First-principles data

Pb₃SnTe₄ (R-3m) by DFT (PBEsol) → E_f -0.4 eV per atom
Y₃LuGa₄ (Cm) by r2SCAN meta-GGA → E_f -0.8 eV per atom
MgGa2Si2 (I4/mmm) by DFT (PBEsol) → E_f 0.2 eV per atom
ordered Ba₀.₅Sr₀.₅ (Pmmn) by rev-vdW-DF2 (remark: doubtful: it includes the strain energy of another functional's geometry) → E_f 0.0 eV per atom
Sr₃PbTe₄ (Pmmm) by r²SCAN+rVV10 (remark: doubtful: it includes the strain energy of another functional's geometry) → E_f -1.6 eV per atom
Sr₂RuCuSi₂ (P-4m2) by PET-MAD-S 1.6 (machine-learned potential) → E_f -0.4 eV per atom
Al6N2P3As (P3m1) by DFT (PBEsol) → E_f -0.5 eV per atom
V₄ZnInN₂ (P-6m2) by HSE06 hybrid DFT → E_f -0.7 eV per atom
CoAuSn (I4/mmm) by MACE-MPA-0 (machine-learned potential) → E_f 0.1 eV per atom
WPtGe (P4/nmm) by PET-OMat-S (machine-learned potential) → E_f -0.1 eV per atom
RhNiSb (P4/nmm) by DFT (PBEsol) → E_f -0.3 eV per atom
CsAgTe (P6₃/mmc) by WC → E_f -0.6 eV per atom
La₃SeS₂ (P-3m1) by optB88-vdW → E_f -2.3 eV per atom
ScIn₂N₃ (Imm2) by r2SCAN meta-GGA → E_f -0.7 eV per atom
CsSr2Nb3O10 (P4/mmm) by SevenNet-l3i5 (machine-learned potential) → E_f -2.7 eV per atom
YAgAu₂ (P4/mmm) by PET-OMAD-S (machine-learned potential) → E_f -0.4 eV per atom
silver(I) hexafluoroantimonate (R-3) by BLYP → E_f -1.9 eV per atom
YZn5 (P6/mmm) by r²SCAN+SOC → E_f -0.3 eV per atom
Ba2RhCu2 (R-3m) by r2SCAN meta-GGA → E_f -0.1 eV per atom
Rb₂AuAgTe₂ (C2/m) by DFT (PBEsol) → E_f -0.6 eV per atom
magnesium hexafluorostannate (Fm-3m) by PET-MAD-S 1.6+D3(BJ) (machine-learned potential) → E_f -3.2 eV per atom
ordered In₀.₂Ga₀.₆Al₀.₂As (R3m) by SevenNet-l3i5 (machine-learned potential) → E_f -0.3 eV per atom
aluminum orthotantalate (F-43m) by OFR2 → E_f -2.8 eV per atom
MgRuRhSi (F-43m) by AM05 → E_f -0.6 eV per atom